According to r²SCAN, intermetallic ScZr2Zn (#99) has a reflectivity for light of wavelength 450 nm of 51 %, a reflectivity for light of wavelength 550 nm of 51 %, a reflectivity for light of wavelength 633 nm of 56 % and a reflectivity for light of wavelength 650 nm of 56 %.